Calculated properties

Task: estimate the DD-PBE0 on HSE06 geometries result for Si on Ge's site next to a vacancy of Ge in rutile GeO2 in P42/mnm (charge -3, spin 1/2, about C1 symmetry, nucleus: Si with 6 O at 1.76 to 1.81 Å, part of the defect, 1.8 Å from the atom with the most spin) (remark: the isotropic part lacks core polarization).
Answer: A_iso(²⁹Si) 24.6 MHz and anisotropic ²⁹Si hyperfine constant b (A∥ = a + 2b) -0.80 MHz